Computed values

CaLi2OS in P4/mmm
functional: DFT-LDA
direction-averaged hole mass mh (harmonic mean): 0.689 m_0

InScK2I4Br2 in P-1
functional: r²SCAN-L
direction-averaged hole mass mh (harmonic mean): 0.970 m_0

In2Sc3N5 in I4/mmm
functional: MGGAC
direction-averaged hole mass mh (harmonic mean): 0.554 m_0

BeZn2S2Se in I-4m2
functional: SOGGA
direction-averaged hole mass mh (harmonic mean): 0.367 m_0
Voigt–Reuss–Hill shear modulus: 37.59 GPa
isotropic Young's modulus in the Voigt–Reuss–Hill (VRH) scheme: 97.65 GPa
C11: 139.1 GPa
C12: 37.49 GPa

Pt2HfS5Se in P3m1
functional: rVV10
direction-averaged hole mass mh (harmonic mean): 0.874 m_0
Voigt–Reuss–Hill shear modulus: 31.48 GPa
isotropic Young's modulus in the Voigt–Reuss–Hill (VRH) scheme: 77.60 GPa
C11: 163.9 GPa
C12: 43.64 GPa

LiNaK2SSe in Pmm2
functional: DFT (PBEsol)
remark: doubtful
direction-averaged hole mass mh (harmonic mean): 1.250 m_0

CaSrN12 in F222
functional: r2SCAN meta-GGA
remark: doubtful
direction-averaged hole mass mh (harmonic mean): 3.618 m_0

MgBaTe2 in Cmcm
functional: r2SCAN meta-GGA
direction-averaged hole mass mh (harmonic mean): 0.522 m_0